DFT results

MACE-MPA-0 (machine-learned potential) predicts that K$_{2}$FeSe$_{2}$O$_{6}$ [R$\bar{3}$m] has a Voigt–Reuss–Hill shear modulus of 15.83 GPa, an isotropic Young's modulus in the Voigt–Reuss–Hill (VRH) scheme of 42.93 GPa, an elastic stiffness constant C$_{11}$ of 94.48 GPa, an elastic stiffness constant C$_{12}$ of 51.15 GPa, an elastic stiffness constant C$_{13}$ of 22.33 GPa and an elastic stiffness constant C$_{33}$ of 77.57 GPa.
PET-OMat-S (machine-learned potential) predicts that Ti3Nb3Au2 [R32] has a Voigt–Reuss–Hill shear modulus of 67.50 GPa, an isotropic Young's modulus in the Voigt–Reuss–Hill (VRH) scheme of 176.8 GPa, an elastic stiffness constant C$_{11}$ of 245.1 GPa, an elastic stiffness constant C$_{12}$ of 101.3 GPa, an elastic stiffness constant C$_{13}$ of 123.0 GPa and an elastic stiffness constant C$_{33}$ of 209.3 GPa.
PET-OMat-S (machine-learned potential) gives Fe$_{8}$CoNi [P3m1] a Voigt–Reuss–Hill shear modulus of 118.1 GPa, an isotropic Young's modulus in the Voigt–Reuss–Hill (VRH) scheme of 272.5 GPa, an elastic stiffness constant C$_{11}$ of 316.3 GPa, an elastic stiffness constant C$_{12}$ of 61.05 GPa, an elastic stiffness constant C$_{13}$ of 30.10 GPa and an elastic stiffness constant C$_{33}$ of 308.9 GPa.
PET-MAD-S 1.6 (machine-learned potential) gives Na$_{3}$PSe$_{4}$ [Pmn2$_{1}$] a Voigt–Reuss–Hill shear modulus of 4.46 GPa, an isotropic Young's modulus in the Voigt–Reuss–Hill (VRH) scheme of 12.51 GPa, a ν$_{VRH}$ of 0.404, a speed of sound (longitudinal, polycrystalline) of 3.087 km/s, a transverse elastic wave velocity in the polycrystal of 1.240 km/s and a Debye temperature from elastic constants of 134.9 K.
EAM (force field) predicts that Ti$_{2}$Fe$_{7}$ [Fmmm] has a Voigt–Reuss–Hill shear modulus of 68.38 GPa, an isotropic Young's modulus in the Voigt–Reuss–Hill (VRH) scheme of 180.5 GPa, a ν$_{VRH}$ of 0.320, a speed of sound (longitudinal, polycrystalline) of 6.086 km/s, a transverse elastic wave velocity in the polycrystal of 3.133 km/s and a Debye temperature from elastic constants of 445.5 K.
EAM (force field) gives Ni$_{7}$Pd$_{2}$ [P$\bar{6}$2m] a Voigt–Reuss–Hill shear modulus of 26.32 GPa, an isotropic Young's modulus in the Voigt–Reuss–Hill (VRH) scheme of 74.22 GPa, an elastic stiffness constant C$_{11}$ of 198.1 GPa, an elastic stiffness constant C$_{12}$ of 127.6 GPa, an elastic stiffness constant C$_{13}$ of 79.65 GPa and an elastic stiffness constant C$_{33}$ of 264.4 GPa.
PET-MAD-S 1.6 (machine-learned potential) gives MgGaInSe$_{2}$STe [P1] a Voigt–Reuss–Hill shear modulus of 18.39 GPa, an isotropic Young's modulus in the Voigt–Reuss–Hill (VRH) scheme of 46.68 GPa, a ν$_{VRH}$ of 0.269, a speed of sound (longitudinal, polycrystalline) of 3.607 km/s, a transverse elastic wave velocity in the polycrystal of 2.027 km/s and a Debye temperature from elastic constants of 221.4 K.
PET-OMat-S (machine-learned potential) predicts that RbVS$_{2}$ [R$\bar{3}$m] has a Voigt–Reuss–Hill shear modulus of 18.44 GPa, an isotropic Young's modulus in the Voigt–Reuss–Hill (VRH) scheme of 49.50 GPa, an elastic stiffness constant C$_{11}$ of 74.13 GPa, an elastic stiffness constant C$_{12}$ of 47.81 GPa, an elastic stiffness constant C$_{13}$ of 31.42 GPa and an elastic stiffness constant C$_{33}$ of 102.1 GPa.
MACE-MPA-0 (machine-learned potential) predicts that SrCu$_{3}$Si$_{4}$O$_{12}$ [Im$\bar{3}$] has a Voigt–Reuss–Hill shear modulus of 149.6 GPa, an isotropic Young's modulus in the Voigt–Reuss–Hill (VRH) scheme of 373.4 GPa, an elastic stiffness constant C$_{11}$ of 412.8 GPa, an elastic stiffness constant C$_{12}$ of 163.7 GPa, an elastic stiffness constant C$_{44}$ of 169.1 GPa and a ν$_{VRH}$ of 0.248.
PET-OMat-S (machine-learned potential) gives H$_{6}$NiO$_{3}$F$_{3}$ [R3m] a Voigt–Reuss–Hill shear modulus of 9.71 GPa, an isotropic Young's modulus in the Voigt–Reuss–Hill (VRH) scheme of 26.84 GPa, an elastic stiffness constant C$_{11}$ of 93.24 GPa, an elastic stiffness constant C$_{12}$ of 52.82 GPa, an elastic stiffness constant C$_{13}$ of 18.90 GPa and an elastic stiffness constant C$_{33}$ of 35.36 GPa.
DFT (PBEsol) predicts that Rb3TeO3F3 [R3] (on the lattice of Cs3TeO3F3) has a Voigt–Reuss–Hill shear modulus of 9.59 GPa, an isotropic Young's modulus in the Voigt–Reuss–Hill (VRH) scheme of 23.73 GPa, an elastic stiffness constant C$_{11}$ of 33.48 GPa, an elastic stiffness constant C$_{12}$ of 11.50 GPa and an elastic stiffness constant C$_{13}$ of 9.79 GPa.
MACE-MPA-0+D3(BJ) (machine-learned potential) predicts that Au3NbSeTe3 [R3m] has a Voigt–Reuss–Hill shear modulus of 14.74 GPa, an isotropic Young's modulus in the Voigt–Reuss–Hill (VRH) scheme of 38.32 GPa, an elastic stiffness constant C$_{11}$ of 53.01 GPa, an elastic stiffness constant C$_{12}$ of 22.97 GPa, an elastic stiffness constant C$_{13}$ of 22.08 GPa and an elastic stiffness constant C$_{33}$ of 47.07 GPa.
PET-OMat-S (machine-learned potential) predicts that Sc2MnZrO6 [R3] has a Voigt–Reuss–Hill shear modulus of 66.11 GPa, an isotropic Young's modulus in the Voigt–Reuss–Hill (VRH) scheme of 173.9 GPa, an elastic stiffness constant C$_{11}$ of 273.7 GPa, an elastic stiffness constant C$_{12}$ of 141.9 GPa, an elastic stiffness constant C$_{13}$ of 98.49 GPa and an elastic stiffness constant C$_{33}$ of 211.4 GPa.
PET-OMat-S (machine-learned potential) predicts that Ga$_{7}$N$_{2}$P$_{5}$ [I$\bar{4}$m2] has a Voigt–Reuss–Hill shear modulus of 58.69 GPa, an isotropic Young's modulus in the Voigt–Reuss–Hill (VRH) scheme of 144.6 GPa, an elastic stiffness constant C$_{11}$ of 183.9 GPa, an elastic stiffness constant C$_{12}$ of 28.06 GPa, an elastic stiffness constant C$_{13}$ of 61.29 GPa and an elastic stiffness constant C$_{33}$ of 141.2 GPa.
PET-OMat-S (machine-learned potential) predicts that Nb$_{3}$Mn$_{5}$Co$_{3}$Ga [P3m1] has a Voigt–Reuss–Hill shear modulus of 77.54 GPa, an isotropic Young's modulus in the Voigt–Reuss–Hill (VRH) scheme of 204.5 GPa, an elastic stiffness constant C$_{11}$ of 301.0 GPa, an elastic stiffness constant C$_{12}$ of 133.6 GPa, an elastic stiffness constant C$_{13}$ of 126.3 GPa and an elastic stiffness constant C$_{33}$ of 315.6 GPa.
r2SCAN meta-GGA predicts that K$_{2}$PdS$_{2}$ [Cmc2$_{1}$] has a Voigt–Reuss–Hill shear modulus of 14.89 GPa, an isotropic Young's modulus in the Voigt–Reuss–Hill (VRH) scheme of 39.42 GPa, a ν$_{VRH}$ of 0.324, a speed of sound (longitudinal, polycrystalline) of 4.149 km/s and a transverse elastic wave velocity in the polycrystal of 2.119 km/s.
MACE-MPA-0 (machine-learned potential) gives Ba$_{2}$UCoO$_{6}$ [Fm$\bar{3}$m] a Voigt–Reuss–Hill shear modulus of 18.81 GPa, an isotropic Young's modulus in the Voigt–Reuss–Hill (VRH) scheme of 53.02 GPa, a ν$_{VRH}$ of 0.409, a speed of sound (longitudinal, polycrystalline) of 4.106 km/s, a transverse elastic wave velocity in the polycrystal of 1.609 km/s and a Debye temperature from elastic constants of 218.9 K.
SevenNet-l3i5 (machine-learned potential) gives Co4Ni3Ir [P2/m] a Voigt–Reuss–Hill shear modulus of 99.43 GPa, an isotropic Young's modulus in the Voigt–Reuss–Hill (VRH) scheme of 259.6 GPa, a ν$_{VRH}$ of 0.305, a speed of sound (longitudinal, polycrystalline) of 5.667 km/s, a transverse elastic wave velocity in the polycrystal of 3.000 km/s and a Debye temperature from elastic constants of 444.2 K.
BEEF-vdW predicts that ScAuLiAl [F$\bar{4}$3m] has a Voigt–Reuss–Hill shear modulus of 53.35 GPa, an isotropic Young's modulus in the Voigt–Reuss–Hill (VRH) scheme of 133.0 GPa, an elastic stiffness constant C$_{11}$ of 125.0 GPa, an elastic stiffness constant C$_{12}$ of 68.68 GPa and an elastic stiffness constant C$_{44}$ of 81.72 GPa.
PET-OMat-S (machine-learned potential) predicts that SrGaAlS$_{4}$ [P4/nbm] has a Voigt–Reuss–Hill shear modulus of 20.12 GPa, an isotropic Young's modulus in the Voigt–Reuss–Hill (VRH) scheme of 50.32 GPa, an elastic stiffness constant C$_{11}$ of 53.99 GPa, an elastic stiffness constant C$_{12}$ of 20.33 GPa, an elastic stiffness constant C$_{13}$ of 14.56 GPa and an elastic stiffness constant C$_{33}$ of 104.6 GPa.
DFT (PBEsol) predicts that Cs$_{2}$AuCuTe$_{2}$ [C2/m] has a Voigt–Reuss–Hill shear modulus of 4.58 GPa, an isotropic Young's modulus in the Voigt–Reuss–Hill (VRH) scheme of 12.25 GPa, a ν$_{VRH}$ of 0.339, a speed of sound (longitudinal, polycrystalline) of 1.904 km/s and a transverse elastic wave velocity in the polycrystal of 0.941 km/s.
rVV10 predicts that Zr$_{2}$I$_{5}$Br [Amm2] has a Voigt–Reuss–Hill shear modulus of 10.61 GPa, an isotropic Young's modulus in the Voigt–Reuss–Hill (VRH) scheme of 26.27 GPa and a ν$_{VRH}$ of 0.239.
SevenNet-0 (machine-learned potential) predicts that WMoIr2Co4 [Amm2, no. 38] has a Voigt–Reuss–Hill shear modulus of 60.16 GPa, an isotropic Young's modulus in the Voigt–Reuss–Hill (VRH) scheme of 167.9 GPa, a ν$_{VRH}$ of 0.395, a speed of sound (longitudinal, polycrystalline) of 4.881 km/s, a transverse elastic wave velocity in the polycrystal of 2.032 km/s and a Debye temperature from elastic constants of 292.4 K.
PET-OMat-S (machine-learned potential) gives LiSmPd$_{2}$P$_{2}$ [P$\bar{3}$m1] a Voigt–Reuss–Hill shear modulus of 40.50 GPa, an isotropic Young's modulus in the Voigt–Reuss–Hill (VRH) scheme of 108.2 GPa, an elastic stiffness constant C$_{11}$ of 190.1 GPa, an elastic stiffness constant C$_{12}$ of 90.48 GPa, an elastic stiffness constant C$_{13}$ of 71.59 GPa and an elastic stiffness constant C$_{33}$ of 150.9 GPa.